Crystal & Symmetry & Case & Method & Remark & Result \\
\hline
amorphous InGaZnO4 (cooled at 3 K/ps) & - & In atom (neighbours O at 2.04, 2.11, 2.13, 2.15 and 2.18 Å; nearest metal Zn at 2.91 Å; 3.06 Å from the defect) at interstitial H (charge 0; as H on metal; nearest metals Zn at 1.7 Å, Zn at 1.7 Å, Ga at 2.8 Å, In at 3.1 Å and In at 3.2 Å) & HSE06 on r²SCAN geometries & a learned potential made the glass; the structure isn't a minimum in HSE06; this form is never the stable one in HSE06 & site-projected s spin magnetisation (PAW sphere) -0.002 electrons; n_p↑ − n_p↓ within the atomic PAW sphere -0.002 electrons; atomic d spin population ρ_d within the PAW radius 0.000 electrons \\
N_O+F near the a-SiO₂/a-InGaZnO₄ interface (model 2) & - & in the amorphous InGaZnO₄, 6.4 Å away from interface 1 & r2SCAN meta-GGA & one site in one model; a metastable level in HSE06; the glass itself may hold the carrier; its depth differs with its charge; the same calculation in HSE06 missed its lab check & thermodynamic transition level ε(-1/-2) relative to the valence band maximum of amorphous InGaZnO₄ 0.22 eV \\
gas-phase reaction SeF2 + H2O → SeF(OH) + HF & - & - & PBE0-D3(BJ) & not checked against measurements & ΔH(298 K) of reaction -19.3 kJ mol⁻¹; reaction entropy at a temperature of 298 K and a pressure of 1 bar -1 J/(mol K) \\
gaseous GeMe(OH)2 & - & name: dihydroxo(methyl)germanium & CCSD(T)//ωB97X-D3(BJ) & not checked against measurements & VIE 8.08 eV; adiabatic ionization energy 6.91 eV; vertical electron affinity 1.17 eV; EA (adiabatic) 1.89 eV; vertical photodetachment energy of the anion 2.57 eV \\
CuAl₂ & I4/mcm & silver diffusing by the vacancy mechanism, on the Al sublattice, in a pair with one Al vacancy & RPBE on r²SCAN geometries & not checked against measurements & solute–vacancy binding energy (positive = attractive) 0.42 eV \\
bare TiN(100) surface & - & W(CO)6 adsorbed on a full inhibitor layer of butanethiol (bound by BuSH → C4H9S* + ½ H2; 5.6 per nm²), 1.78 nm² surface unit cell, gas-phase pressure of 10 Pa & transition-state theory on optB88-vdW//r²SCAN+rVV10 & not checked against measurements; its electronic state is in doubt; the reference layer relaxed to a lower form; with estimated vibrations & log10 of the equilibrium fractional coverage by the intact molecule at 250 °C, ignoring reactions -9.4 \\
Si-I & - & substitutional aluminum dopant adjacent to an interstitial carbon atom, charge state 0, C_2v symmetry & PBEsol at r²SCAN's lattice & - & mean bond length d_C–Si from the defect C to its 2 nearest Si atoms (64-atom host supercell, 1×1×1 k-mesh) 1.807 Å; length of the Al–C bond at the defect center in a supercell of 64 lattice sites with single-k-point sampling 1.890 Å \\
decomposition of adsorbed SiH₃CH₃ to adsorbed CH₃ and adsorbed SiH₃ on Si/Ti-terminated Ti₅Si₃(0001) & - & - & r²SCAN+rVV10//rev-vdW-DF2 & the same calculation in rev-vdW-DF2 missed its lab check; run without spin, with rev-vdW-DF2's change with spin added; the program warned about an electronic state; it probably has a faster way to split & forward barrier E_a,fwd, referenced to the adsorbed reactant 1.26 eV; E_a,app (from the gas-phase reactant) -1.40 eV \\
free-standing (100) slab of antipolar orthorhombic (Pbca) Hf₀.₅Zr₀.₅O₂ with 5 cation layers & - & indexed with a = 10.0 Å, b = 5.2 Å, c = 5.1 Å, alternating Hf/Zr layers, no adsorbates & r²SCAN+rVV10 & not checked against measurements & surface excess stress parallel to the cell edge of length 5.06 Å (positive values indicate tension) 0.74 N/m; surface stress perpendicular to the 5.06 Å cell edge (tensile positive) 1.44 N/m; surface shear stress magnitude along the 5.06 Å cell vector 2.76 N/m \\
the gas-phase reaction Hf(nBu)Cl3 → HfHCl3 + C4H8 & - & C4H8: 1-butene & transition-state theory on ωB97M-V//PBE0-D3(BJ) & not checked against measurements; the saddle lies below the separated products & log10 of the first-order rate coefficient at the high-pressure limit, in s⁻¹, at 200 °C 0.0; log10 of the first-order rate coefficient at the high-pressure limit, in s⁻¹, at 300 °C 2.3; log10 of the first-order rate coefficient at the high-pressure limit, in s⁻¹, at 400 °C 3.9 \\
baddeleyite-type HfO₂ & - & oxygen-site sulfur, O site, CN = 3 (Hf), d_avg = 2.08 Å, M = 0 μB (q = 0), 1 μB (q = -1) & HISS & - & configuration-coordinate difference ΔQ between the q = 0 and q = -1 equilibrium geometries 2.41 amu^½ Å; maximum displacement of any atom between the q = 0 and q = -1 geometries 0.18 Å \\
•Si≡(Ge,O,Si) dangling bond near the interface of the HfO₂/SiO₂/Si₀.₅Ge₀.₅(001) stack with the Si₀.₅Ge₀.₅ strained to Si & - & 0.4 Å into the Si0.5Ge0.5 from interface 4, the lower (001) face of Si0.5Ge0.5 against SiO2, total charge 0, reaction: Si• + H2 → Si-H + H & LC-ωPBE & one path at one site in one model; the released atom ends up bonded, not free; the same calculation in HSE06 missed its lab check & energy change from the isolated neutral dangling bond and gaseous H₂ to the initial state -0.11 eV; energy at the top of the minimum-energy path relative to the unreacted neutral dangling bond and isolated H₂ 0.87 eV; total-energy change from separated reactants to separated products 0.77 eV \\
lone copper atom on a free-standing one-layer 1T-TiS₂ membrane with two S vacancies, one in each face and as near each other as possible & - & - & HSE06+rVV10 on r²SCAN+rVV10 geometries & not checked against measurements; the empty opening is metastable; assumes that the spin changes freely & through-plane migration barrier across the sheet from the deepest site 0.85 eV \\
bare Ir(111) & - & reaction BuSH → SBu* + H* (by S-H scission; BuSH = butanethiol), 1.02 nm² cell, gas at 10 Pa & transition-state theory on r²SCAN+rVV10 & this method missed its lab check on sticking probabilities & Arrhenius activation energy referenced to the adsorbed state at 250 °C 0.15 eV; lg(A/s⁻¹) for the forward reaction of the adsorbed reactant, T = 250 °C 13.0; log10 k_fwd (k_fwd in s⁻¹, adsorbed reactant) at 250 °C 11.5; log10 of the reverse rate constant in s⁻¹ at 250 °C 3.0; lg of the reactive collision probability at the surface at 250 °C 0.0 \\
a shorted capacitor of wurtzite Al0.67Sc0.33N (0001) between Al(111) electrodes & - & 8 cation planes thick, ordered alloy with zigzag chains of the rarer cation, fcc Al strained to fit the film, abrupt single-domain model, with 1/3 O added for each outermost cation at its top interface, polarized away from the top interface & r²SCAN+rVV10 & not checked against measurements; an electrode reconstructed; an electrode reconstructed in the reference capacitor; includes any change in the interface's reconstruction & uncorrected change in energy on oxygen uptake by the stoichiometric interface, with O₂ at 0 K as reference -4.74 eV per O added \\
cubic AlAs & - & arsenic-site sulfur, atoms exchanged with reservoirs of the pure elements & HSE06 hybrid DFT & not checked against measurements & midgap formation energy -0.51 eV; thermodynamically stable charge state at E_F = E_VBM + E_g/2 1 e; formation energy at the VBM for charge state +1 -1.55 eV \\
aqueous cleavage of the B-N bond of B(OH)2-NHBH2 (a cluster model of boron nitride) by HF2⁻ & - & explicit solvation by 3 further H2O, 1 mol dm⁻³ etchant, by an associative mechanism & ωB97M-V/SMD//B3LYP-D4 & this method missed its lab check & ΔG(separated reactants → reactant complex) at 25 °C 14.5 kJ mol⁻¹; ΔG_TS1 relative to the sum of the isolated reactants (B–F bond making, T = 25 °C) 47.5 kJ mol⁻¹; relative free energy ΔG of the adduct IM1 at 25 °C (separated reactants taken as zero) 25.3 kJ mol⁻¹; ΔG‡(TS2, H transfer) measured from the separated reactants at 25 °C 64.5 kJ mol⁻¹; ΔG of the second intermediate vs. separated reactants (adduct, 25 °C) 60.0 kJ mol⁻¹; G_rel of the product complex (25 °C, reference: infinitely separated reactants) -32.8 kJ mol⁻¹ \\
zinc-blende GaAs & F4̄3m & interstitial tungsten atom, neutral charge state, defect density 1×10²⁰ cm⁻³ & HSE06 (partly with r²SCAN force constants) + T-matrix and Boltzmann transport & the same calculation in r2SCAN missed its lab check; from a small supercell, whose images affect the defect strongly & lattice thermal conductivity κ_L at 200 K 25.1 W/m·K; lattice thermal conductivity κ_L at 400 K 15.5 W/m·K; lattice thermal conductivity κ_L at 600 K 11.5 W/m·K \\
reaction BF(OH)(g) + e⁻ → BF(g) + OH⁺(g) + 2e⁻ & - & - & PBE0-D3(BJ)//ωB97X-D3(BJ) & not checked against measurements & thermochemical threshold E_th(0 K) 17.20 eV \\
Ga dangling bond (backed by two As and one O) with added H near the interface of Al2O3 on Ga-terminated GaAs(001) & - & 0.7 Å into the GaAs from interface 1, its upper cation-terminated (001) face against Al₂O₃ & HISS & one site in one model; a lower structure may be missing; not checked against measurements & binding energy of H relative to a free H atom (positive if bound), charge state 0 before and after binding 3.23 eV; energy gain upon attaching an isolated hydrogen atom with the electron chemical potential at the VBM of GaAs 1.83 eV; energy cost of removing the bound H as a free atom with E_F at mid-gap of GaAs 2.64 eV; hydrogen binding energy referenced to the isolated atom in the n-type limit (Fermi energy at the CBM of GaAs, positive if favorable) 2.87 eV \\
gas-phase reaction InCl2(OMe) → InCl(OMe) + Cl & - & - & PBE0-D3(BJ) & - & length of the In-Cl bond to the dissociating ligand before dissociation 2.310 Å; total Wiberg-Mayer bond order to the leaving ligand 0.90; k_rel (relaxed force constant) of the bond undergoing dissociation 215 N/m; q_Bader(leaving ligand) in the reactant -0.57 e; unrelaxed electronic dissociation energy 367 kJ mol⁻¹ \\
clean (0001) facet of α-phase Al₂O₃ & - & ordered monolayer of the phosphonic acid C8H19O3P (R-PO(OH)2 → RPO3H* + H*, R = octyl, H* on a surface anion), 2-molecule cell, 3.41 molecules/nm² & r²SCAN+rVV10 on rev-vdW-DF2 geometries & not checked against measurements; protons moved, so the layer isn't quite the equation's product; includes a rearrangement of the surface & monolayer formation energy per molecule from the uncoated substrate and the vapor (negative values favorable) -4.32 eV \\
N2H4(ads) → 2 NH2(ads) on Mo(110) with 10.7 preadsorbed F atoms per nm² & - & 1.12 nm² surface supercell & rev-vdW-DF2 & this method missed its lab check on clean surfaces' barriers; the layer has a lower arrangement that the search missed; any barrier to entering the layer is left out & E_a,app (from the gas-phase reactant) -1.48 eV \\
reactant complex of the gas-phase protolysis Ir(MeCp)(chd) + HCOOH → Ir(HCOO)(chd) + MeCpH & - & singlet; MeCpH: 1-methylcyclopentadiene, chd: 1,3-cyclohexadiene & ωB97M-V//ωB97X-D3(BJ) & not checked against measurements & enthalpy minus the summed enthalpies of the isolated reactants, all at 298 K -30.4 kJ mol⁻¹ \\